DFT results

## Al0.67Sc0.33N (wurtzite), B content 16.7% of cation sites, (0001) layer under equibiaxial strain of -3%, one Al24Sc16B8N48 special quasi-random cell, domain-wall-free polarity inversion through the h-BN-like layered structure
r2SCAN+rVV10 results
half the switched polarization along c: 119.0 μC cm⁻²
mean anion displacement relative to the cations: 1.072 Å
average effective charge carried by an anion during switching: -2.93 e